First-principles data

Compound; System; Theory; Remark; Principal ¹³⁹La hyperfine value (smallest in size) [MHz]; Principal ¹³⁹La hyperfine value (middle in size) [MHz]; Principal ¹³⁹La hyperfine value (largest in size) [MHz]
A-La2O3; Al_La center, charge -1, spin 1/2, about Cs symmetry, nucleus: La with 7 O at 2.32 to 2.73 Å, 3.86 Å from the atom with the most spin, mean of 2 alike; HSE06 hybrid DFT; "hardly checked against measurements for such a metal; the cell is far too small for this state; the orbital term is left out, and may be large; the isotropic part lacks core polarization"; 20.0; 20.9; 21.2